1. monoclinic ZrO2 (P21/c), Sr on Zr's site next to a vacancy of O, charge +1, spin 1/2, on the O site with 3 Zr at a mean 2.09 Å, about C1 symmetry, nucleus: Zr with 7 O at 2.04 to 2.19 Å, 2.17 Å from the atom with the most spin: DD-PBE0 on HSE06 geometries (remark: this charge is never the stable one; the isotropic part is numerically unsure by about 3 MHz; the isotropic part lacks core polarization) isotropic ⁹¹Zr HFCC 12.8 MHz